{"compound": "TiWN2", "space_group": "P-6m2", "method": "PET-OMat-S (machine-learned potential)", "lowest zone-center optical phonon frequency (negative if imaginary) [cm^-1]": 217.1}